The band of the antisymmetric Si-C stretch of CH3 bonded to Si (mixed with the rock of CH3 bonded to Si; skeletal bend at Si bonded to two C, N and O; one mode per cell) at the reacting site after the step O-H* + SiMe3(NMe2) → O-SiMe2(NMe2)* + CH4 on a-SiO₂ terminated by OH at an areal density of 4.1 nm⁻² (1.5 nm² supercell) was studied in rev-vdW-DF2 (remark: not checked against measurements; one small patch, and a learned potential made the glass; the product may have lower forms), where its infrared intensity (per cell, field normal to the surface) equals 1.2 km/mol. Within GGA-PBEsol, the band of the Ge-Cl stretch of Cl bonded to Ge (one mode per cell) at the reacting site after the step SiH2Cl2(g) → SiH2Cl* + Cl* (at neighbouring atoms of two dimers in one row (bare Ge and bare Ge)) on Si (001) (2×1 phase, H-capped elsewhere) (2.4 nm² supercell) (remark: not checked against measurements; the product may have lower forms) is found to have an infrared intensity (per cell, field normal to the surface) of 11 km/mol.